DFT results

According to r2SCAN, a N dopant on an O site complexed with a Zn vacancy in wurtzite ZnO (spin state with total moment 1 μB for defect charge 0 and 2 μB for defect charge -1, metastable form of the defect at charge 0) (remark: one charge is never the lowest (negative U); may be a broken-symmetry spin state; such barriers missed their lab check, and real ones can be far lower) has a classical barrier for electron capture at charge state 0 (configuration-coordinate diagram) of 0.56 eV, an activation barrier for capture of an electron at charge 0, Marcus model of 0.70 eV, a classical barrier for hole capture at charge state -1 (configuration-coordinate diagram) of 0.00 eV and a Marcus hole-capture barrier, q = -1 of 0.00 eV. At the r2SCAN level, a Sn dopant on a Ga site complexed with a H interstitial in wurtzite GaN (spin state with total moment 0 μB for defect charge +2 and 1 μB for defect charge +1, metastable form of the defect at charge +2) (remark: one charge is never the lowest (negative U); the pair isn't bound at some charges; one vibration describes it poorly; such barriers missed their lab check, and real ones can be far lower) shows a classical barrier for hole capture at charge state +1 (configuration-coordinate diagram) of 0.14 eV. At the r2SCAN level, a N dopant on an O site in argutite (GeO2) (spin state with total moment 0 μB for defect charge +5 and 1 μB for defect charge +4, metastable form of the defect at charge +4) (remark: it has rearranged away from the named sites; the same atoms are lower as another defect; an unsure charge correction; from an extrapolated curve; such barriers missed their lab check, and real ones can be far lower) shows a classical barrier for electron capture at charge state +5 (configuration-coordinate diagram) of 0.02 eV, an activation barrier for capture of an electron at charge +5, Marcus model of 0.00 eV and a Marcus hole-capture barrier, q = +4 of 0.01 eV. According to r2SCAN, a C dopant on a N site complexed with a H interstitial in β-Si3N4 (N site, CN = 3 (Si), d_avg = 1.73 Å, M = 0 μB (q = +2), 1 μB (q = +1), metastable at q = +1) (remark: one charge is never the lowest (negative U); the pair isn't bound at some charges; one charge would lose its carrier to a band; such barriers missed their lab check, and real ones can be far lower) has a classical barrier for electron capture at charge state +2 (configuration-coordinate diagram) of 2.06 eV and a classical barrier for hole capture at charge state +1 (configuration-coordinate diagram) of 0.77 eV. At the DD-r2SCAN level, a Ca dopant on a Hf site complexed with an O vacancy in monoclinic HfO2 (space group P21/c) (3-coordinate O site, mean O–Hf bond length 2.08 Å, spin-only moments 1 μB (charge +1) and 0 μB (charge 0)) (remark: one charge is never the lowest (negative U); the host also self-traps holes; from an extrapolated curve; such barriers missed their lab check, and real ones can be far lower) shows a classical barrier for hole capture at charge state 0 (configuration-coordinate diagram) of 0.01 eV and a Marcus hole-capture barrier, q = 0 of 0.02 eV. At the DD-r2SCAN level, an Al dopant on a C site in 4H-SiC (at the k site of C, total magnetic moment 2 μ_B for q = +3 and 1 μ_B for q = +2) (remark: the spin is unsure; the same atoms are lower as another defect; from an extrapolated curve; such barriers missed their lab check, and real ones can be far lower) shows a classical barrier for electron capture at charge state +3 (configuration-coordinate diagram) of 2.45 eV. At the DD-r2SCAN level, a B dopant on an Al site complexed with a H interstitial in wurtzite AlN (space group P63mc) (spin state with total moment 1 μB for defect charge 0 and 0 μB for defect charge -1, metastable form of the defect at charge 0) (remark: one charge is never the lowest (negative U); from an extrapolated curve; such barriers missed their lab check, and real ones can be far lower) shows a classical barrier for hole capture at charge state -1 (configuration-coordinate diagram) of 0.82 eV. According to HISS, Ca on Ga's site next to a vacancy of O in β-Ga2O3 (space group C2/m) (on the Ga site with 4 O neighbours at a mean 1.84 Å and the O site with 3 Ga neighbours at a mean 1.91 Å, net spin 2 μB at charge +3 and 1 μB at charge +2) (remark: the host also self-traps holes; such barriers missed their lab check, and real ones can be far lower) has a classical barrier for hole capture at charge state +2 (configuration-coordinate diagram) of 0.05 eV and a Marcus hole-capture barrier, q = +2 of 0.06 eV. According to DD-r2SCAN, Sc on Ti's site in anatase TiO2 (space group I41/amd) (net spin 0 μB at charge +1 and 1 μB at charge 0) (remark: the same atoms are lower as another defect; the spin is unsure; may be a broken-symmetry spin state; the host also self-traps holes; from an extrapolated curve; such barriers missed their lab check, and real ones can be far lower) has a classical barrier for hole capture at charge state 0 (configuration-coordinate diagram) of 0.03 eV and a Marcus hole-capture barrier, q = 0 of 0.04 eV. According to HSE06, a C interstitial in baddeleyite (ZrO2) (spin state with total moment 1 μB for defect charge +3 and 0 μB for defect charge +2, metastable form of the defect at charge +2) (remark: one charge is never the lowest (negative U); the host also self-traps holes; such barriers missed their lab check, and real ones can be far lower) has a classical barrier for hole capture at charge state +2 (configuration-coordinate diagram) of 0.10 eV and a Marcus hole-capture barrier, q = +2 of 0.09 eV. According to HSE06, Cu on Y's site in cubic Y2O3 (space group Ia-3) (on the Y site with 6 O neighbours at a mean 2.28 Å, net spin 2 μB at charge 0 and 1 μB at charge -1, in a metastable form at charge 0) (remark: the carrier changes its orbital on the way; the host also self-traps holes; from an extrapolated curve; such barriers missed their lab check, and real ones can be far lower) has a classical barrier for hole capture at charge state -1 (configuration-coordinate diagram) of 0.01 eV. At the HSE06 level, an In substitutional complexed with an In substitutional in α-Ge (total spin moment of 1 μB in the -1 charge state and 0 μB in the -2 charge state) (remark: the pair isn't bound at some charges; from an extrapolated curve; such barriers missed their lab check, and real ones can be far lower) shows a classical barrier for hole capture at charge state -2 (configuration-coordinate diagram) of 0.50 eV. At the DD-r2SCAN level, a Tc substitutional in diamond cubic Si (space group Fd-3m) (total spin moment of 1 μB in the 0 charge state and 0 μB in the -1 charge state) (remark: such barriers missed their lab check, and real ones can be far lower) shows a classical barrier for electron capture at charge state 0 (configuration-coordinate diagram) of 1.51 eV, an activation barrier for capture of an electron at charge 0, Marcus model of 1.60 eV and a Marcus hole-capture barrier, q = -1 of 0.54 eV. At the HSE06 level, a Ta dopant on a Ga site in ZB GaAs (total spin moment of 0 μB in the +2 charge state and 1 μB in the +1 charge state) (remark: from an extrapolated curve; such barriers missed their lab check, and real ones can be far lower) shows a classical barrier for electron capture at charge state +2 (configuration-coordinate diagram) of 2.33 eV. According to HSE06, an Ir dopant on a Ti site in tetragonal SrTiO3 (space group I4/mcm) (total spin moment of 1 μB in the 0 charge state and 0 μB in the -1 charge state) (remark: the carrier changes its orbital on the way; depends on the cell's size; may include a distortion of the host itself; from an extrapolated curve; such barriers missed their lab check, and real ones can be far lower) has a classical barrier for hole capture at charge state -1 (configuration-coordinate diagram) of 0.38 eV. According to HISS, a Tc dopant on a Si site in alpha-quartz SiO2 (total spin moment of 2 μB in the +1 charge state and 1 μB in the 0 charge state) (remark: the spin is unsure; such barriers missed their lab check, and real ones can be far lower) has a classical barrier for hole capture at charge state 0 (configuration-coordinate diagram) of 1.79 eV and a Marcus hole-capture barrier, q = 0 of 1.37 eV. According to HISS, an O vacancy in bixbyite Sc2O3 (total spin moment of 0 μB in the 0 charge state and 1 μB in the -1 charge state) (remark: such barriers missed their lab check, and real ones can be far lower) has a classical barrier for electron capture at charge state 0 (configuration-coordinate diagram) of 0.04 eV and an activation barrier for capture of an electron at charge 0, Marcus model of 0.04 eV. At the r2SCAN level, Sn on In's site next to W on In's site in InGaZnO4 (space group P2/m) (with its cations ordered, on the In site with 6 O neighbours at a mean 2.19 Å and the In site with 6 O neighbours at a mean 2.19 Å, net spin 1 μB at charge +3 and 2 μB at charge +2, in a metastable form at charge +3) (remark: the pair isn't bound at some charges; from an extrapolated curve; such barriers missed their lab check, and real ones can be far lower) shows a classical barrier for electron capture at charge state +3 (configuration-coordinate diagram) of 0.05 eV, an activation barrier for capture of an electron at charge +3, Marcus model of 0.05 eV and a Marcus hole-capture barrier, q = +2 of 0.09 eV. At the HISS level, a La dopant on a Zr site complexed with an O vacancy in HfZrO4 (space group Pc) (O position, neighbour shell 1 Hf + 2 Zr averaging 2.11 Å, spin moment 1 μB at q = -2, 0 μB at q = -3) (remark: one charge is never the lowest (negative U); such barriers missed their lab check, and real ones can be far lower) shows a classical barrier for electron capture at charge state -2 (configuration-coordinate diagram) of 0.02 eV and an activation barrier for capture of an electron at charge -2, Marcus model of 0.02 eV. According to HSE06, a H interstitial complexed with an O interstitial in cubic In2O3 (spin state with total moment 0 μB for defect charge +1 and 1 μB for defect charge 0, metastable form of the defect at charge +1) (remark: a lower electronic state was found; one charge is never the lowest (negative U); one vibration describes it poorly; such barriers missed their lab check, and real ones can be far lower) has a classical barrier for electron capture at charge state +1 (configuration-coordinate diagram) of 0.82 eV. At the r2SCAN level, a C dopant on an O site in periclase (MgO) (total spin moment of 1 μB in the -1 charge state and 0 μB in the -2 charge state) (remark: the carrier changes its orbital on the way; from an extrapolated curve; such barriers missed their lab check, and real ones can be far lower) shows a classical barrier for hole capture at charge state -2 (configuration-coordinate diagram) of 2.21 eV. According to HISS, As on Al's site in α-Al2O3 (space group R-3c) (net spin 1 μB at charge -3 and 0 μB at charge -4, in a metastable form at charge -3) (remark: one charge is never the lowest (negative U); an unsure charge correction; the carrier changes its orbital on the way; such barriers missed their lab check, and real ones can be far lower) has a classical barrier for electron capture at charge state -3 (configuration-coordinate diagram) of 0.00 eV and an activation barrier for capture of an electron at charge -3, Marcus model of 0.01 eV. At the r2SCAN level, a Cu dopant on a La site in A-La2O3 (total spin moment of 1 μB in the -1 charge state and 0 μB in the -2 charge state) (remark: it has rearranged away from the named sites; one vibration describes it poorly; such barriers missed their lab check, and real ones can be far lower) shows a classical barrier for electron capture at charge state -1 (configuration-coordinate diagram) of 0.10 eV and an activation barrier for capture of an electron at charge -1, Marcus model of 0.09 eV.